| crystal | space group | case | theory | remark | work function [eV] |
|---|---|---|---|---|---|
| tetragonal ZnTi4As4Se(001) slab | I4/mmm | d_slab = 7.6 Å | DFT-PBEsol | - | 4.15 |
| orthorhombic TaMo(010) slab | Cmmm | d_slab = 9.3 Å | DFT-PBEsol | - | 4.74 |
| tetragonal SrCu2Sb2(100) slab | P4/nmm | d_slab = 4.6 Å | DFT (r2SCAN) | - | 3.99 |
| tetragonal SrNi2As2(100) slab | I4/mmm | d_slab = 8.3 Å | DFT-PBE | - | 4.00 |
| InGaSSe | - | Pb-on-In substitution in a sheet, substituted fraction x = 1/9 | DFT-PBEsol | doubtful | 4.94 |
| orthorhombic B5N2P3(010) slab | Imm2 | d_slab = 22.2 Å | DFT (LDA) | - | 5.39 |
| tetragonal ordered Hf0.5Ti0.5C(110) slab | P4/mmm | d_slab = 8.9 Å | DFT-PBEsol | - | 4.16 |
| HfPdSi | Pnma | (001) surface, 11.4 Å film | DFT-PBE | - | 3.86 |